Computed values

Task: estimate the r2SCAN+rVV10 result for planar-constrained hexagonal h-ZnO with 25% of the cations replaced by Cd (clamped to the wurtzite phase's (0001) plane at +1% biaxial strain, one quasi-random Zn36Cd12O48 cell).
Answer: mean Bader charge of Zn 1.30 e, mean Bader charge of Cd 1.23 e and mean Bader charge of O -1.28 e